Computed values

r2SCAN meta-GGA gives an O atom (bonded to 1 In, 1 Ga and 1 Zn at 1.80 to 2.14 Å) in a-InGaZnO (In:Ga:Zn = 1:1:2) (no defects, quench #4) (remark: such values missed their lab check; a learned potential made the glass) a quadrupole coupling C_Q of ¹⁷O of 5.68 MHz and a field-gradient asymmetry η of 0.34.

r2SCAN with semicore states predicts that an O atom (bonded to 1 In, 1 Ga and 2 Zn at 1.87 to 2.16 Å) in amorphous InGaZnO4 (cooled at 270 K/ps) (defect-free, quenched sample 1) (remark: such values missed their lab check; a learned potential made the glass; the sign means little, as η is near 1) has a quadrupole coupling C_Q of ¹⁷O of 3.31 MHz.

r2SCAN meta-GGA gives an O atom (bonded to 3 Ga; 3.36 Å from the defect) at an O vacancy holding one H (charge +1; as H on metal; the missing O was bonded to 3 Ga; nearest metals Ga at 1.7 Å, Ga at 2.0 Å, Ga at 2.0 Å, Ga at 2.9 Å and Ga at 3.1 Å) in amorphous Ga2O3 (remark: such values missed their lab check; a learned potential made the glass) a quadrupole coupling C_Q of ¹⁷O of 5.69 MHz and a field-gradient asymmetry η of 0.87.

LAK on r2SCAN geometries predicts that an O atom (bonded to 2 In and 1 Ga at 1.88 to 2.19 Å) in a-InGaZnO (In:Ga:Zn = 2:2:1) (no defects, quench #6) (remark: such values missed their lab check; a learned potential made the glass) has a quadrupole coupling C_Q of ¹⁷O of 4.32 MHz.

HSE06 on r2SCAN geometries gives an O atom (bonded to 2 In, 1 Ga and 1 Zn; 3.32 Å from the defect) at an O vacancy (charge 0; the missing O was bonded to 1 In and 2 Ga; nearest metals Ga at 1.6 Å, Ga at 1.6 Å, In at 2.1 Å, Zn at 3.2 Å and In at 3.2 Å) in a-InGaZnO (In:Ga:Zn = 2:1:1) (remark: such values missed their lab check; a learned potential made the glass) a quadrupole coupling C_Q of ¹⁷O of -2.66 MHz.

HSE06 on r2SCAN geometries predicts that an O atom (bonded to 1 Ga and 2 Zn; 2.84 Å from the defect) at an O vacancy holding one H (charge +1; as H on metal; the missing O was bonded to 3 Ga; nearest metals Ga at 1.7 Å, Ga at 2.7 Å, Zn at 3.2 Å, Ga at 3.3 Å and Zn at 3.5 Å) in a-InGaZnO (In:Ga:Zn = 1:2:1) (remark: such values missed their lab check; a learned potential made the glass) has a quadrupole coupling C_Q of ¹⁷O of 4.46 MHz.

LAK on r2SCAN geometries gives an O atom (bonded to 3 In; 2.60 Å from the defect) at an O vacancy holding two H (charge 0; as two H on metals; the missing O was bonded to 3 In; nearest metals In at 2.0 Å, In at 2.2 Å, In at 2.3 Å, Ga at 3.0 Å and Zn at 3.1 Å) in amorphous In-Ga-Zn oxide (In:Ga:Zn = 4:2:3) (remark: such values missed their lab check; a learned potential made the glass) a quadrupole coupling C_Q of ¹⁷O of 4.93 MHz.

r2SCAN with semicore states gives an O atom (bonded to 3 In and 1 Zn at 1.91 to 2.27 Å) in amorphous In-Ga-Zn oxide (In:Ga:Zn = 3:1:2) (defect-free, quenched sample 2) (remark: such values missed their lab check; a learned potential made the glass) a quadrupole coupling C_Q of ¹⁷O of 2.42 MHz.

r2SCAN meta-GGA predicts that an O atom (bonded to 2 In, 1 Ga and 1 Zn at 1.87 to 2.50 Å) in a-InGaZnO (In:Ga:Zn = 1:3:6) (no defects, quench #4) (remark: such values missed their lab check; a learned potential made the glass) has a quadrupole coupling C_Q of ¹⁷O of -3.53 MHz and a field-gradient asymmetry η of 0.45.

LAK on r2SCAN geometries gives an O atom (bonded to 3 In and 1 Zn at 2.03 to 2.34 Å) in amorphous In-Ga-Zn oxide (In:Ga:Zn = 5:1:3) (defect-free, quenched sample 4) (remark: such values missed their lab check; a learned potential made the glass; the sign means little, as η is near 1) a quadrupole coupling C_Q of ¹⁷O of 1.32 MHz.